{"compound": "Zn4Sn3SiP8", "space_group": "C2, monoclinic", "system": "-1.2% biaxial strain in the (001) plane", "method": "r2SCAN", "cell volume per atom [Å^3/atom]": 21}
{"compound": "La2Pd4Ga3Si", "space_group": "P-4m2, tetragonal", "method": "HISS", "cell volume per atom [Å^3/atom]": 19}